Calculated properties

rev-vdW-DF2 gives solid C8H18Si2 (SMILES C[Si](C)(C)C#C[Si](C)(C)C) (molecular crystal, space group P21/c, 2 formula units per primitive cell) (remark: this method missed its lab check on differences between like compounds; melting and decomposition are ignored; a very soft mode may overstate the entropy and pressure; this functional's sublimation energies depend on the pseudopotentials) a base-10 logarithm of the vapor pressure in Pa at -25 °C of -0.3.
rev-vdW-DF2 gives solid Fe(C14H8F6) (C14H8F6 has SMILES FC1(F)C(F)(F)C(F)([c-]2cccc2)C1(F)[c-]1cccc1) (molecular crystal, space group P21/c, 4 formula units per primitive cell) (remark: this method missed its lab check on differences between like compounds; melting and decomposition are ignored; this method overstates metal-organics' vapor pressures, on average over tenfold; this functional's sublimation energies depend on the pseudopotentials) a base-10 logarithm of the vapor pressure in Pa at 25 °C of -1.4, a base-10 logarithm of the vapor pressure in Pa at 50 °C of -0.1, a base-10 logarithm of the vapor pressure in Pa at 100 °C of 2.0, a base-10 logarithm of the vapor pressure in Pa at 150 °C of 3.6 and a solid–vapour equilibrium temperature at 1 Torr of 376 K.
PBE0-D4//rev-vdW-DF2 predicts that solid Au2(C10H17N2)2 (C10H17N2 has SMILES CC1(C)CC2CC(C)(C)[N-]C2=N1) (Pbca molecular crystal, 4 f.u. per primitive cell) (remark: the same calculation in rev-vdW-DF2 missed its lab check on differences between like compounds; melting and decomposition are ignored; this method overstates metal-organics' vapor pressures, on average over tenfold) has a base-10 logarithm of the vapor pressure in Pa at 25 °C of -8.3, a base-10 logarithm of the vapor pressure in Pa at 250 °C of 2.4, a base-10 logarithm of the vapor pressure in Pa at 300 °C of 3.7, a base-10 logarithm of the vapor pressure in Pa at 350 °C of 4.7 and a solid–vapour equilibrium temperature at 1 Torr of 512 K.
PBE0-D4//rev-vdW-DF2 predicts that solid Ba2(C9H19N4)4 (C9H19N4 has SMILES CC(=CC(C)=NN(C)C)[N-]N(C)C) (crystal of discrete molecules packed in P-1, 1 f.u. in the primitive cell) (remark: the same calculation in rev-vdW-DF2 missed its lab check on differences between like compounds; melting and decomposition are ignored; this method overstates metal-organics' vapor pressures, on average over tenfold; a very soft mode may overstate the entropy and pressure) has a base-10 logarithm of the vapor pressure in Pa at 25 °C of -5.4, a base-10 logarithm of the vapor pressure in Pa at 175 °C of 3.6, a base-10 logarithm of the vapor pressure in Pa at 225 °C of 5.4, a base-10 logarithm of the vapor pressure in Pa at 275 °C of 6.8 and a solid–vapour equilibrium temperature at 1 Torr of 413 K.